Simulation summary

tetragonal Al2 Cu1 Y1 Zn1 (space group I4mm) / PET-OMat-S (machine-learned potential) / polycrystalline shear modulus in the Voigt-Reuss-Hill approximation 38.79 GPa / Young's modulus (Voigt–Reuss–Hill average) 100.7 GPa / stiffness matrix element C11 116.1 GPa / stiffness matrix element C12 56.71 GPa / stiffness matrix element C13 71.45 GPa / stiffness matrix element C33 115.0 GPa
tetragonal C5 Hf4 Ta1 (space group I4/m) / PBEsol / electronic DOS in a window of about ±0.2 eV centered on the Fermi energy 0.186 states/eV per atom
trigonal Co2 Fe3 Ni1 (space group P-3m1) / EAM (force field) / mean atomic volume 11 Å^3/atom
monoclinic Nb1 O8 Ti2 V1 (space group P2/m) / PBEsol+DMFT / maximum dynamically screened moment of a d shell in the paramagnetic state 1.910 Bohr magnetons / instantaneous d-shell moment (maximum over sites) 2.151 Bohr magnetons
SrTiB4 (space group P6/mmm) / r2SCAN / a 3.131 Å / lattice constant c 7.720 Å / crystallographic density Dx 4.529 g cm⁻³ / mean nearest-neighbour distance 2.091 Å
cubic Hg3 Mn1 Se4 (space group P-43m), (111) plane strained biaxially by +1%, remaining dimensions unchanged / PBEsol / average in-plane stress (tensile positive) 1.142 GPa
tetragonal In1 Mn2 Rh3 (space group P4/mmm), uniaxially strained by +1.6% along [001] / PBEsol+DMFT / maximum dynamically screened moment of a d shell in the paramagnetic state 3.822 Bohr magnetons / instantaneous d-shell moment (maximum over sites) 3.949 Bohr magnetons
monoclinic O6 Te1 W1 (space group P2/m) / PET-OMat-S (machine-learned potential) / mean atomic volume 15 Å^3/atom